Simulation summary

Ba7Bi3O2 (space group I4/mmm), neutral N interstitial, 24-atom cell
functional: r²SCAN
largest shift of a host atom: 0.652 Å

Fe2PdNi(100) surface (space group I4/mmm, #139), 5.4 Å thick
functional: HSE06
calculated band gap: 0.00 eV

LiHTe (space group Pmc21), (110) surface, 11.2 Å film
functional: PBEsol+D3(BJ)
ionization potential: 4.97 eV

AuAlS2 (space group P2/c), (010) surface, 10.6 Å film
functional: r²SCAN
ionization potential: 5.49 eV